DFT results

At the HSE06+SOC level, holes in Sr$_5$Si$_2$N$_6$ (space group No. 15) shows a S at carrier concentration 1e+18 cm⁻³ and T = 900 K of 707 μV K⁻¹, a S at carrier concentration 1e+19 cm⁻³ and T = 900 K of 508 μV K⁻¹, a S at carrier concentration 1e+20 cm⁻³ and T = 900 K of 312 μV K⁻¹ and a S at carrier concentration 1e+21 cm⁻³ and T = 900 K of 130 μV K⁻¹.